amorphous In-Zn oxide (In:Zn = 2:1), In atom (bonded to 5 O; 3.60 Å from the defect) at an O vacancy with one H 2.7 Å away (charge -1; as H on metal; the missing O was bonded to 3 In and 1 Zn; the metals nearest to the vacant site are In at 1.5 Å, In at 2.1 Å, Zn at 2.2 Å, In at 2.4 Å and In at 3.7 Å); HSE06 on r²SCAN geometries (remark: such values missed their lab check, which had only other elements; a learned potential made the glass; it may ionize in a larger cell; metals trap two of the electrons, and in HSE06 such forms are almost never as stable as charge +1); quadrupole coupling C_Q of ¹¹⁵In: 296 MHz